Within PET-OMAD-S (machine-learned potential), cubic Cu4HfLi (F-43m) is found to have a longitudinal acoustic velocity (polycrystalline average) of 4.645 km/s, a speed of sound (shear waves, polycrystal) of 2.508 km/s and a Debye temperature from elastic constants of 351.1 K.